Calculated properties

Calculations on InMg2O6Sb (R3) with PBEsol yield an energy of formation of -2.1 eV/atom.
Calculations on AlSbTe3 (P21/m) with HSE06 (remark: doubtful: it includes the strain energy of another functional's geometry) yield an energy of formation of -0.3 eV/atom.
Calculations on Zr6MnSnPb (P-6) with r2SCAN+rVV10 yield an energy of formation of -0.3 eV/atom.
With r²SCAN, we obtain for MgNSc2 (P63/mmc) an energy of formation of -1.1 eV/atom.
Calculations on Ba6Sr8Ni (R-3) with HSE06 (remark: doubtful: it includes the strain energy of another functional's geometry) yield an energy of formation of 0.0 eV/atom.
With HSE06, we obtain for Co3Fe4Ni2Pt (P4mm) (remark: doubtful: it includes the strain energy of another functional's geometry) an energy of formation of -0.3 eV/atom.
Calculations on AgAlZr (P-62m) with optPBE-vdW (remark: doubtful: it includes the strain energy of another functional's geometry) yield an energy of formation of -0.2 eV/atom.
Calculations on Mo3VS2Se6 (Pm) with r²SCAN (remark: doubtful: it includes the strain energy of another functional's geometry) yield an energy of formation of -0.8 eV/atom.
With r2SCAN+D3(BJ), we obtain for MgO6Si2Sn (R3) an energy of formation of -2.6 eV/atom.
Calculations on As4Ca2In2Sr (C2/m) with r²SCAN yield an energy of formation of -1.0 eV/atom.
With r²SCAN, we obtain for CoGaTi2 (P4/mmm) an energy of formation of -0.4 eV/atom.
With PBEsol, we obtain for SrFeRhAs2 (I-4m2) an energy of formation of -0.7 eV/atom.
With r²SCAN, we obtain for AlGa2InO6 (R-3) an energy of formation of -2.2 eV/atom.
With r²SCAN, we obtain for InAlGaAs2Sb (P1) an energy of formation of -0.4 eV/atom.
With PET-OMat-S (machine-learned potential), we obtain for Ir8RhTi3 (P2/m) an energy of formation of -0.7 eV/atom.
Calculations on Al2CaIn2Se7SrTe (P1) with PET-MAD-S 1.6+D3(BJ) (machine-learned potential) yield an energy of formation of -1.3 eV/atom.